crystal & case & functional & remark & result \\
\hline
SiO$_2$ glass & reaction Si-O + H2 → Si-H + H-O of one molecule with one Si-O bond, at one 1.65 Å bond picked for a low transition state, with the attacked Si bonded to 4 O, and the leaving O to 2 Si at an angle of 157° to the bond & r2SCAN+rVV10 & barely checked against measurements; a learned potential made the glass; probably about 0.2 eV too low, to judge by coupled cluster on molecules & transition state energy E$_{TS}$ (referenced to the free gas and pristine glass) 1.96 eV; barrier to reaction from the molecule's energetically most favourable state beside the bond 1.89 eV \\
amorphous Al$_2$O$_3$ with 7.2 OH per 100 Å² of surface & reaction [C4H4N]* + MoO2Cl2 → Cl* + [C4H4N]MoO2Cl at a full inhibitor layer of pyrrole (bound by pyrrole + OH* → C4H4N* + H2O; 2.7 per nm²), less one molecule per cell,, 1.11 nm² cell & HSE06-D3(BJ)//r2SCAN+rVV10 & not checked against measurements; from a constrained structure, not a true saddle; one patch of a glass that a learned potential made; the slab has a lower form & TS energy relative to separated reactants 0.08 eV; E$_a$ from the adsorbed state 1.30 eV \\